Calculated properties

LiNbFeSn (F-43m), (110) surface plane, d_slab = 8.6 Å | EV93 | magnetic moment: 0.25 μB per atom